Within DFT-PBE, barium strontium tin oxide (Ba2SrSn3O9) in #65 is found to have a minimum optical phonon frequency ω_min at the Γ point (imaginary modes negative) of -44.24 cm⁻¹.

wurtzite CdS in #186 was studied in DFT (LDA), where its minimum optical phonon frequency ω_min at the Γ point (imaginary modes negative) equals 38.67 cm⁻¹.